Q: What does r²SCAN ΔSCF on r²SCAN+rVV10 geometries give for a surface Mo atom (bonded to 10 Mo, and to Cl of the adsorbate; level with the adsorbate-free surface's top heavy atom; one of 6 alike) beside reacted SOCl2 (split into S (on Mo), O (on Mo) and 2 × Cl (on Mo)) on bare (110)-oriented molybdenum surface (coverage 0.89 per nm²) (remark: other products may be lower)?
A: The binding energy E_b of the molybdenum 3d5/2 level with respect to the Fermi energy after calibration to one experimental line is 227.74 eV, the Mo 3d5/2 core-level shift with respect to the substrate line is -0.16 eV, the Mo 3d5/2 CLS in the initial-state approximation, relative to the substrate peak is -0.03 eV and the final-state contribution to the Mo 3d5/2 core-level shift relative to the substrate peak is -0.13 eV.

Task: estimate the transition-state theory on ωB97M-V//r²SCAN+rVV10 result for the reaction GaH(g) + H* → GaH2* (insertion in a surface bond) at a surface N atom on H-covered GaN(000-1) (H on three top atoms in four, 1.05 nm² cell) (remark: not checked against measurements).
Answer: log10 of the gas-surface reaction rate in s⁻¹ per free site at a reactant gas pressure of 1 Torr and 700 °C 2.6, log10 of the gas-surface reaction rate in s⁻¹ per free site at a reactant gas pressure of 1 Torr and 900 °C 2.8, log10 of the gas-surface reaction rate in s⁻¹ per free site at a reactant gas pressure of 1 Torr and 1100 °C 2.9, log10 of the rate constant in s⁻¹ from the adsorbed state at 700 °C 5.6, log10 of the rate constant in s⁻¹ from the adsorbed state at 900 °C 6.9 and log10 of the rate constant in s⁻¹ from the adsorbed state at 1100 °C 7.8

Q: What does r2SCAN give for wurtzite AlN in which Zn replaces 18.8% of the cations and 6.25% of the N sites are left vacant for charge compensation (stress-free, one quasi-random Al39Zn9N45 cell) (remark: the same calculation in r2SCAN+rVV10 missed its lab check)?
A: The thickness-extensional coupling factor squared, k_t² is 6.5 %.

Q: What does r2SCAN give for an O atom (neighbours Ga at 1.88 Å (which has 4 O), Ga at 2.00 Å (5 O), Ga at 2.14 Å (6 O); 2.95 Å from the defect) at an O vacancy (charge +1; the missing O was bonded to 1 In and 1 Ga; nearest metals Ga at 1.9 Å, In at 1.9 Å, Ga at 2.7 Å, Zn at 3.0 Å and Ga at 3.6 Å) in In-Ga-Zn oxide (amorphous, 1:4:1 metal atomic ratio) (remark: a learned potential made the glass; this form is never the stable one in HSE06)?
A: The site-projected s spin magnetisation (PAW sphere) is 0.003 electrons and the spin-up minus spin-down p occupancy of the atom's PAW sphere is 0.044 electrons.